DFT results

crystal & space group & system & functional & result \\
\hline
Cu2CdSiSe4 & Pmn21 & interstitial S & r2SCAN, against HSE06's band edges & EA − EV 1.45 eV \\
Sc8Te & I4/mmm & - & r2SCAN & G-modulus 24 GPa; elastic modulus (E) 63 GPa \\
Ta2Al4C5 & R-3m & interstitial He & r2SCAN & change in total magnetization of the cell upon insertion of one He atom 0.00 μB \\
SrGeTeO6 & P312 & - & r2SCAN+rVV10 & ΔEf -2.05 eV/atom \\
Nb2VC2 & C2/c & (131) surface & r2SCAN & surface energy σ 2.18 J m⁻² \\
NaBi5Ta4O18 & Cm & - & r2SCAN+rVV10 & crystallographic density Dx 9.32 g/cc; energy relative to competing phases -5 meV atom⁻¹; E_coh 5.85 eV/atom \\
ZnCN2 & I-42d & - & r2SCAN+rVV10 & G-modulus 23 GPa; elastic modulus (E) 64 GPa \\
Tb6FeBi2 & P-62m & - & r2SCAN & G-modulus 30 GPa; elastic modulus (E) 77 GPa \\